First-principles data

Crystal & Space group & Theory & Result \\
\hline
O6Sb2U & No. 164 & r2SCAN & wavenumber of the lowest-lying optical phonon at the Brillouin zone centre (negative if imaginary) -102.5 cm-1; one-third of the trace of the high-frequency dielectric tensor 8.005; direction-averaged n(0) 2.829 \\
silver hydride & No. 186 & r2SCAN & wavenumber of the lowest-lying optical phonon at the Brillouin zone centre (negative if imaginary) 51.67 cm-1 \\
CsTlIn2Cl4 & P2/m & r2SCAN & wavenumber of the lowest-lying optical phonon at the Brillouin zone centre (negative if imaginary) -73.03 cm-1 \\
CdScPdNi & F-43m & r2SCAN & wavenumber of the lowest-lying optical phonon at the Brillouin zone centre (negative if imaginary) 113.0 cm-1 \\
CdHg2MgS4 & No. 160 & PBEsol & wavenumber of the lowest-lying optical phonon at the Brillouin zone centre (negative if imaginary) 23.00 cm-1 \\
AuInSe2 & No. 122 & PET-MAD-S 1.6+D3(BJ) (machine-learned potential) & wavenumber of the lowest-lying optical phonon at the Brillouin zone centre (negative if imaginary) -35.59 cm-1 \\
vacancy-ordered double perovskite cesium hafnium bromide & - & r2SCAN & wavenumber of the lowest-lying optical phonon at the Brillouin zone centre (negative if imaginary) 31.42 cm-1; one-third of the trace of the high-frequency dielectric tensor 3.139; direction-averaged n(0) 1.772; birefringence (n_e − n_o) 0.000 \\
GaGdRh & No. 63 & PET-OMat-S (machine-learned potential) & wavenumber of the lowest-lying optical phonon at the Brillouin zone centre (negative if imaginary) 72.71 cm-1 \\